Computed values

Formula & Case & Theory & Remark & Isotropic ¹⁷O hyperfine coupling [MHz] & Principal ¹⁷O hyperfine value (smallest in size) [MHz] & Principal ¹⁷O hyperfine value (middle in size) [MHz] & Principal ¹⁷O hyperfine value (largest in size) [MHz] \\
\hline
low-density a-InGaZnO$_4$ (ρ = 5.53 g/cm³) & O atom (neighbours Ga at 1.87 Å (which has 3 O), Ga at 1.89 Å (4 O), In at 2.06 Å (6 O); 2.97 Å from the defect) at an O vacancy (charge +1; the missing O was bonded to 3 In and 1 Ga; nearest metals Ga at 1.8 Å, In at 2.3 Å, In at 2.5 Å, In at 2.7 Å and Ga at 3.3 Å) & LAK on r²SCAN geometries & not checked against measurements; a learned potential made the glass; this form is never the stable one in HSE06 & -34.6 & -24.4 & -24.8 & -54.7 \\